Computed values

[RPBE on rescaled r²SCAN geometries] ZrSi2 [Cmcm], free-standing (010) slab, 3.96 nm thick,, slab of 26 atomic layers cleaved to leave Si 2.14 Å above the underlying Zr plane on each face (remark: not checked against measurements): excess energy over the bulk crystal (0 K, surplus atoms referred to diamond Si) = 0.093 eV/atom, excess energy per nominal surface area (0 K, surplus atoms referred to diamond Si) = 1.74 J/m²
[transition-state theory on r²SCAN+rVV10] single cobalt adatom on Ta(110) whose surface layer is a quarter Si (remark: not checked against measurements; the adatom is metastable, as it's lower once it enters or rearranges the surface; a lower route may have been missed; probably depends on the cell's size; the added element's arrangement is assumed; the prefactor is assumed, and may be tenfold off): rate per path of exchange with a surface atom (25 °C) = 0.48 s⁻¹, rate per path of exchange with a surface atom (100 °C) = 210 s⁻¹, rate per path of exchange with a surface atom (250 °C) = 220000 s⁻¹, rate per path of exchange with a surface atom (400 °C) = 1.1e+07 s⁻¹
[RPBE//rev-vdW-DF2] the reaction NH* → H* + N* on Al/Ru-terminated RuAl(110) (remark: not checked against measurements): reaction energy (each species adsorbed separately) = -0.17 eV
[r²SCAN+rVV10//rev-vdW-DF2] Si2H6 adsorbed on Si-terminated NbSi2(10-12) precovered with 7.8 CH3 per nm², 1.53 nm² cell (remark: the same calculation in rev-vdW-DF2 missed its lab check on clean surfaces; the surface itself rearranges; an adsorbed state may be short-lived; it may split as it lands; may include a further rebuilding of the surface; it binds differently on the clean surface): change in adsorption energy from the clean surface (positive if weaker) = 0.73 eV
[HSE06 on r²SCAN geometries] amorphous In-Zn oxide (In:Zn = 1:5), O atom (neighbours Zn at 1.90 Å (which has 4 O), Zn at 1.96 Å (4 O), Zn at 1.98 Å (3 O), Zn at 2.01 Å (4 O); H at 2.27 Å; 2.27 Å from the defect) at interstitial H (charge -1; as H on metal; nearest metals Zn at 1.6 Å, Zn at 1.7 Å, Zn at 2.4 Å, Zn at 2.5 Å and In at 3.1 Å) (remark: such values missed their lab check; a learned potential made the glass; usually not the lowest form at this charge): quadrupole coupling C_Q of ¹⁷O = 1.38 MHz, field-gradient asymmetry η = 0.64
[DD-RSH-CAM] ferroelectric LiNbO3 [R3c], Rh on Li's site (remark: this charge state isn't settled): distance from the Rh atom to its nearest neighbour, O (charge +6) = 1.90 Å, displacement of the Rh atom from the lattice site (charge +6) = 0.29 Å, distance from the Rh atom to its nearest neighbour, O (charge +3) = 1.93 Å, displacement of the Rh atom from the lattice site (charge +3) = 0.25 Å, distance from the Rh atom to its nearest neighbour, O (charge +2) = 1.99 Å, displacement of the Rh atom from the lattice site (charge +2) = 0.28 Å
[harmonic transition-state theory on r²SCAN+rVV10//rev-vdW-DF2] the reaction SiH4* → SiH3* + H* on Si-terminated NiSi2(111) precovered with 7.8 CO per nm², 1.15 nm² cell (remark: the same calculation in rev-vdW-DF2 missed its lab check on clean surfaces' barriers; the surface itself rearranges; the layer rearranges into a lower form than its reference; an adsorbed state may be short-lived; the layer has a lower arrangement that the search missed; counts from the reactant's rearranged layer; the top may be too high, as its layer is in a higher form than the reactant's; the layer is metastable; only an estimate, as no saddle converged): log10 of the forward rate constant in s⁻¹ (200 °C) = 4.3, log10 of the forward rate constant in s⁻¹ (300 °C) = 5.6, log10 of the forward rate constant in s⁻¹ (400 °C) = 6.6
[ωB97X-D3(BJ)] the transition state of the gas-phase protolysis TaI5 + H2O2 → Ta(OOH)I4 + HI, singlet path: H-I distance (forming bond) = 1.75 Å, H-I Mayer bond order (forming bond) = 0.68
[DFT (r2SCAN)] Ga2O3 in the amorphous state, O vacancy holding one H (charge 0; as H on metal; the missing O was bonded to 3 Ga; nearest metals Ga at 1.9 Å, Ga at 2.1 Å, Ga at 2.1 Å, Ga at 3.1 Å and Ga at 3.6 Å) (remark: not checked against measurements; a learned potential made the glass; this form is never the stable one in HSE06): standard deviation of the whole ESR pattern from In, Ga and H hyperfine splittings = 170.0 mT, standard deviation of the whole ESR pattern from In, Ga and H hyperfine splittings (without the nucleus that adds most) = 15.2 mT, participation ratio of the spin (as a share of a cell of about 180 atoms) = 0.024
[hybrid DFT (HSE06)] HfSiO4 [I41/amd], interstitial Ti, with the pure elements as reservoirs (remark: a lower state may be missing; a hybrid suits this metal reservoir poorly; not checked against measurements): formation energy with Fermi level in mid gap = 1.90 eV, most stable charge with Fermi level in mid gap = 2 e, formation energy with Fermi level at valence band top (charge +4) = -10.80 eV, formation energy with Fermi level at valence band top (charge +3) = -8.74 eV, formation energy with Fermi level at valence band top (charge +2) = -5.34 eV, formation energy with Fermi level at valence band top (charge +1) = -0.45 eV
[DFT (r2SCAN)] TiTaN2 [I4_1/amd], Sb interstitial migration, ordered alloy (remark: not checked against measurements): migration barrier (along [100]) = 2.06 eV, migration barrier (in all three dimensions) = 2.15 eV, solution energy at the highest saddle (against bulk Sb) = 14.41 eV, energy of the true interstitial above the lowest form, where it takes a host atom's site = 1.38 eV, migration barrier as a true interstitial, never resting on a host atom's site = 1.98 eV
[BEEF-vdW on rev-vdW-DF2 geometries] unmodified silver (111), ordered monolayer of the amine C18H39N (R-NH2 → RNH2*, R = octadecyl), Γ = 4.63 molecules nm⁻², 1/cell (remark: not checked against measurements): reaction energy per molecule (from the uncoated surface and the gas, negative if favourable) = -1.29 eV, work function of the uncoated surface = 4.64 eV
[DFT (r2SCAN)] amorphous In2O3, In atom (bonded to 7 O; 3.68 Å from the defect) at interstitial H (charge -1; as a hydroxyl; nearest metals In at 2.6 Å, In at 2.7 Å, In at 2.7 Å, In at 2.7 Å and In at 2.9 Å) (remark: not checked against measurements; a learned potential made the glass; it may ionize in a larger cell; metals trap two of the electrons, and in HSE06 such forms are almost never as stable as charge +1; without the cell's charged background, about 0.2 eV higher per unit of positive charge; with the core hole its sign may differ): initial-state In 1s binding-energy shift (relative to its element's mean in the defect-free film) = -0.40 eV, initial-state In 1s binding-energy shift (relative to the same atom without the defect) = -0.15 eV
[r²SCAN+rVV10] Si52N56H16 supercell representing Si-rich amorphous SiN:H with 13 at% H, reaction Si-H + HBr → Si-Br + H2 of one molecule with one Si-H bond, at one 1.48 Å bond picked as typical, with the attacked Si bonded to 1 H and 3 N, and the leaving H to 1 Si, before the molecule comes (remark: the glass is a bond-switching model): Bader charge of the attacked Si = 2.99 e, Bader charge of the leaving H = -0.67 e
[r²SCAN-D4/SMD//B3LYP-D4] Ge–O bond cleavage in GeH3-OH by F⁻ in aqueous solution, 3 additional explicit water molecules, 1 M etchant, associative mechanism (remark: this method missed its lab check; no saddle was found, so a constrained structure stands in for it; in ωB97M-V/SMD it lies below a neighboring minimum, so is no barrier from that side; a structure keeps a stray imaginary mode): Gibbs energy of the second transition state relative to the separated reactants (Ge-O breaks and H transfer, 25 °C) = 78.0 kJ/mol
[DFT (r2SCAN)] O_i in the interfacial region of SiO2 on Si(110), interface 2, 1.2 Å on the Si side, 2 Si coordination for charge 0, 2 Si coordination for charge -2, EF = EV of Si, μ referenced to O2 molecules (remark: one site in one model; not checked against measurements): formation energy (charge 0) = -3.63 eV